Calculated properties

Bi2Se3, isolated sheet; revPBE+D3(BJ); ionisation energy 5.50 eV